| Crystal | Functional | Remark | ΔVth [V] | Increase in stack thickness [angstrom] | ΔE per cation vs. crystalline oxide [eV] |
|---|---|---|---|---|---|
| amorphous SiO2/HfO2 with an oxide layer of 75% Te and 25% Al | r2SCAN | a learned potential made the glass | -0.633 | 3.22 | -0.101 |
| amorphous SiO2/HfO2 interface modified by an oxide layer of 75 at.% Mg and 25 at.% Dy on a cation basis | r2SCAN | a learned potential made the glass | -0.281 | 1.75 | 0.044 |
| amorphous SiO2/HfO2 interface modified by an oxide layer of 75 at.% Mg and 25 at.% Cs on a cation basis | r2SCAN | a learned potential made the glass | -0.774 | 2.12 | -0.404 |
| amorphous SiO2/HfO2 interface modified by an oxide layer of 75 at.% Gd and 25 at.% Zr on a cation basis | r2SCAN | a learned potential made the glass | -0.244 | 2.61 | -0.064 |
| amorphous SiO2/HfO2 interface modified by an oxide layer of 75 at.% Sr and 25 at.% Yb on a cation basis | r2SCAN | a learned potential made the glass | -0.788 | 2.48 | -0.835 |
| amorphous SiO2/HfO2 with an oxide layer of 75% Zr and 25% Ti | r2SCAN | a learned potential made the glass | -0.047 | 2.60 | 0.326 |
| amorphous SiO2/HfO2 interface modified by an oxide layer of 50 at.% Nd and 50 at.% Sr on a cation basis | r2SCAN | a learned potential made the glass | -1.01 | 2.66 | -0.700 |
| amorphous SiO2/HfO2 interface modified by an oxide layer of 75 at.% Lu and 25 at.% Sc on a cation basis | r2SCAN | a learned potential made the glass | -0.256 | 2.39 | 0.218 |
| amorphous SiO2/HfO2 interface modified by an oxide layer of 75 at.% Sr and 25 at.% U on a cation basis | r2SCAN | a learned potential made the glass | -0.722 | 2.86 | -0.920 |
| amorphous SiO2/HfO2 interface modified by an oxide layer of 50 at.% Ba and 50 at.% Sr on a cation basis | r2SCAN | a learned potential made the glass | -1.17 | 2.81 | -1.28 |
| amorphous SiO2/HfO2 interface modified by an oxide layer of 75 at.% Nb and 25 at.% B on a cation basis | r2SCAN | a learned potential made the glass | -0.247 | 3.07 | 0.024 |
| amorphous SiO2/HfO2 interface modified by an oxide layer of 50 at.% Ac and 50 at.% Be on a cation basis | r2SCAN | a learned potential made the glass | -0.331 | 2.19 | -0.256 |
| amorphous SiO2/HfO2 interface modified by an oxide layer of 75 at.% Pa and 25 at.% Li on a cation basis | r2SCAN | a learned potential made the glass | -0.381 | 2.71 | -0.015 |
| amorphous SiO2/HfO2 with an oxide layer of 75% Ag and 25% Sc | r2SCAN | a learned potential made the glass | -0.824 | 1.95 | 0.043 |
| amorphous SiO2/HfO2 interface modified by an oxide layer of 75 at.% Sc and 25 at.% Nb on a cation basis | r2SCAN | a learned potential made the glass | -0.209 | 2.43 | 0.171 |
| amorphous SiO2/HfO2 interface modified by an oxide layer of 75 at.% B and 25 at.% Sr on a cation basis | r2SCAN | a learned potential made the glass | -0.600 | 2.27 | -0.328 |
| amorphous SiO2/HfO2 interface modified by an oxide layer of 75 at.% Sc and 25 at.% V on a cation basis | r2SCAN | a learned potential made the glass | -0.195 | 2.51 | 0.119 |
| amorphous SiO2/HfO2 interface modified by an oxide layer of 50 at.% P and 50 at.% Y on a cation basis | r2SCAN | a learned potential made the glass | -0.352 | 3.24 | -0.652 |
| amorphous SiO2/HfO2 interface modified by an oxide layer of 75 at.% Mg and 25 at.% Ta on a cation basis | r2SCAN | a learned potential made the glass | -0.267 | 1.93 | 0.074 |
| amorphous SiO2/HfO2 interface modified by an oxide layer of 50 at.% Mg and 50 at.% Sc on a cation basis | r2SCAN | a learned potential made the glass | -0.277 | 1.81 | 0.135 |
| amorphous SiO2/HfO2 interface modified by an oxide layer of 75 at.% Ta and 25 at.% W on a cation basis | r2SCAN | a learned potential made the glass | -0.271 | 3.59 | 0.183 |
| amorphous SiO2/HfO2 interface modified by an oxide layer of 75 at.% Gd and 25 at.% Dy on a cation basis | r2SCAN | a learned potential made the glass | -0.475 | 2.65 | -0.159 |
| amorphous SiO2/HfO2 interface modified by an oxide layer of 75 at.% Ba and 25 at.% Rb on a cation basis | r2SCAN | a learned potential made the glass | -1.42 | 3.08 | -1.54 |
| amorphous SiO2/HfO2 interface modified by an oxide layer of 75 at.% V and 25 at.% Sr on a cation basis | r2SCAN | a learned potential made the glass | -0.378 | 3.38 | -0.703 |